Crystal & Case & Theory & Computed electronic band gap [eV] \\
\hline
ordered Zn0.75Cd0.25Br2 & freestanding sheet, same cell size and shape as Zn3CoBr8 & r2SCAN meta-GGA & 4.03 \\